With RPBE on r2SCAN geometries, we obtain for vacancy-mediated Sb diffusion in cubic OsAl [Pm-3m, cubic] (on Os's site, paired with a vacancy of Os) (remark: not checked against measurements; an upper bound; activation energies built on it missed their lab check) a migration barrier (in all three dimensions) of 2.97 eV and a top of the highest hop in which the guest moves (above the lowest guest-vacancy pair) of 1.30 eV.